Relaxed structures from a DFT study of the gas-phase protolysis W(OH)F5 + H2O → W(OH)2F4 + HF

They can include metastable forms and fragments. Learned potentials proposed many of the starting structures.

The reactants' complex (5 F, 3 H, 2 O and 1 W atoms, singlet), relaxed in ωB97X-D3(BJ):
11
pbc="F F F"
W 0.703 -0.886 0.602
F 2.133 -1.919 0.088
F 0.498 -1.729 2.247
F 1.879 0.262 1.448
F -0.766 0.154 1.153
F -0.433 -2.182 -0.076
O 0.656 0.094 -0.921
H 0.02 0.812 -1.22
O -1.192 1.876 -1.192
H -1.572 1.718 -0.314
H -1.925 1.799 -1.816
